r²SCAN+rVV10 run on C6H8CdN6O6 (P21/c) finished: mean atoms-in-molecules (AIM) basin volume for Cd = 15.6 Å^3, mean atoms-in-molecules (AIM) basin volume for C = 6.9 Å^3, mean atoms-in-molecules (AIM) basin volume for O = 16.6 Å^3, mean atoms-in-molecules (AIM) basin volume for N = 14.5 Å^3, mean atoms-in-molecules (AIM) basin volume for H = 2.9 Å^3
r2SCAN meta-GGA run on BaAg2VSeS3 (P1) finished: mean atoms-in-molecules (AIM) basin volume for Ag = 21.3 Å^3, mean atoms-in-molecules (AIM) basin volume for Ba = 26.9 Å^3, mean atoms-in-molecules (AIM) basin volume for V = 10.6 Å^3, mean atoms-in-molecules (AIM) basin volume for Se = 31.2 Å^3, mean atoms-in-molecules (AIM) basin volume for S = 27.9 Å^3
r²SCAN+rVV10 run on Ce2Th2Te7 (cerium thorium telluride) (Cm) finished: mean atoms-in-molecules (AIM) basin volume for Ce = 22.3 Å^3, mean atoms-in-molecules (AIM) basin volume for Th = 23.7 Å^3, mean atoms-in-molecules (AIM) basin volume for Te = 38.2 Å^3
r2SCAN meta-GGA run on Sr2Pt7AlAs3 (strontium platinum aluminum arsenide) (I-4m2) finished: mean atoms-in-molecules (AIM) basin volume for Sr = 16.8 Å^3, mean atoms-in-molecules (AIM) basin volume for Pt = 21.3 Å^3, mean atoms-in-molecules (AIM) basin volume for Al = 5.9 Å^3, mean atoms-in-molecules (AIM) basin volume for As = 17.6 Å^3